According to r2SCAN-D4//ωB97X-D3(BJ), the ionizing collision of an electron with a free CI molecule yielding C + I⁺ + 2e (remark: not checked against measurements) has a thermochemical threshold at 0 K of 13.27 eV.